{"compound": "Ba4 O6 Zr1", "space_group": "R-3c, No. 167", "method": "PBE", "remark": "doubtful: it includes the strain energy of another functional's geometry", "heat of formation [eV/atom]": -2.79}
{"compound": "C1 K4 Pb1 Se1", "space_group": "R3m, No. 160", "method": "r2SCAN", "remark": "doubtful: it includes the strain energy of another functional's geometry", "heat of formation [eV/atom]": -0.09}
{"compound": "Cd6SSe5", "space_group": "Cm", "method": "revTPSS", "remark": "doubtful: it includes the strain energy of another functional's geometry", "heat of formation [eV/atom]": -0.55}
{"compound": "Mn2 Ni5 Pt1", "space_group": "P4/mmm, No. 123", "method": "LDA", "remark": "doubtful: it includes the strain energy of another functional's geometry", "heat of formation [eV/atom]": -0.03}
{"compound": "Al1 C3 Ta1 Zr1", "space_group": "C2/m, No. 12", "method": "r2SCAN", "remark": "doubtful: it includes the strain energy of another functional's geometry", "heat of formation [eV/atom]": -0.46}
{"compound": "Cd1 Mg3 O6 Zn2", "space_group": "Cm, No. 8", "method": "MACE-MPA-0 (machine-learned potential)", "heat of formation [eV/atom]": -2.09}
{"compound": "Ag3 Br1 I2", "space_group": "P-3m1, No. 164", "method": "PBE", "heat of formation [eV/atom]": -0.31}
{"compound": "Ge3 Pd5 Ru1", "space_group": "Amm2, No. 38", "method": "PET-OMat-S (machine-learned potential)", "heat of formation [eV/atom]": -0.42}
{"compound": "ordered MoS0.75Se0.5Te0.75", "space_group": "P3m1, No. 156", "method": "r2SCAN", "remark": "doubtful: it includes the strain energy of another functional's geometry", "heat of formation [eV/atom]": -0.59}
{"compound": "orthorhombic-I hafnium dioxide", "method": "SCAN", "remark": "doubtful: it includes the strain energy of another functional's geometry", "heat of formation [eV/atom]": -3.91, "experimental value": "HfO2 (phase not stated): formation enthalpy -1113.7 kJ/mol"}
{"compound": "PbSn4S5", "space_group": "I4/mmm", "method": "r2SCAN", "heat of formation [eV/atom]": -0.45}
{"compound": "iridium dioxide", "space_group": "Pa-3, No. 205", "method": "rSCAN", "remark": "doubtful: it includes the strain energy of another functional's geometry", "heat of formation [eV/atom]": -0.89, "experimental value": "IrO2 (P42/mnm): formation enthalpy -249.4 kJ/mol"}
{"compound": "Nb1 O6 Sr2 Ti1", "space_group": "I4/m, No. 87", "method": "r2SCAN", "heat of formation [eV/atom]": -3.34}
{"compound": "B5N3As2", "space_group": "Imm2", "method": "PBEsol", "heat of formation [eV/atom]": -0.30}
{"compound": "Ca3 O4 Zn1", "space_group": "Pm-3m, No. 221", "method": "PBEsol", "heat of formation [eV/atom]": -2.58}
{"compound": "Ga3 Li1 Na2 S3 Se3", "space_group": "P31c, No. 159", "method": "PBE", "heat of formation [eV/atom]": -0.76}
{"compound": "CoIr3Sn4", "space_group": "R3", "method": "r2SCAN", "remark": "doubtful: it includes the strain energy of another functional's geometry", "heat of formation [eV/atom]": 0.02}
{"compound": "Ti2SnO6", "space_group": "C222", "method": "PBE", "heat of formation [eV/atom]": -2.42}
{"compound": "Zn4SnSiO8", "space_group": "F-43m", "method": "PBEsol", "heat of formation [eV/atom]": -1.65}
{"compound": "Bi1 Pd4 Si1 Y4", "space_group": "P4/m, No. 83", "method": "PBE", "heat of formation [eV/atom]": -0.83}
{"compound": "ordered Hf0.25Zr0.5Ti0.25Si2", "space_group": "Amm2, No. 38", "method": "r2SCAN", "heat of formation [eV/atom]": -0.59}
{"compound": "ordered CaHf0.5Zr0.5O3", "space_group": "P4/mmm, No. 123", "method": "LDA", "heat of formation [eV/atom]": -3.57}
{"compound": "SiC", "space_group": "C2/c", "method": "PET-OMAD-S (machine-learned potential)", "heat of formation [eV/atom]": 0.42, "experimental value": "SiC (phase not stated): formation enthalpy -15 kcal/mol (298 K)"}
{"compound": "Mo6TlS8", "space_group": "R-3", "method": "PET-OMat-S (machine-learned potential)", "heat of formation [eV/atom]": -0.68}